r2SCAN ΔSCF on r2SCAN+rVV10 geometries run on clean Si-Co-Si trilayer-terminated CoSi₂(111), surface Co atom (bonded to 7 Si, and to I of the adsorbate; 0.5 Å below the adsorbate-free surface's top heavy atom) beside reacted HI (split into I (on Co and Si) and H (on Co)), surface coverage 0.91 nm⁻² (remark: its lab check passed, but had no case like this; its calibration, in a metal, may not carry over; other products may be lower) finished: Co 2p3/2 binding energy (referenced to the Fermi level, calibrated to one measured line) = 778.26 eV
PBEsol ΔSCF on r2SCAN+rVV10 geometries run on bare Co(0001) surface, surface Co atom (bonded to 9 Co, and to Al of the adsorbate; level with the adsorbate-free surface's top heavy atom; one of 3 alike) beside reacted AlEt3 (split into C4H10Al (on Co) and C2H5 (on Co)), surface coverage 1.19 nm⁻² (remark: its lab check passed, but had no case like this; its calibration, in a metal, may not carry over; other products may be lower; about the mean of a spin-split line) finished: Co 2p3/2 binding energy (referenced to the Fermi level, calibrated to one measured line) = 778.21 eV